Simulation summary

We ran rev-vdW-DF2 on tetragonal Sc₃In₂Al (P4/mmm, no. 123) and found that its D(E) averaged from about 0.4 eV below to about 0.4 eV above E_F is 0.837 states/eV per atom.